CuTiZr (I4mm)
functional: DFT (r2SCAN)
ΔHf: -0.11 eV atom⁻¹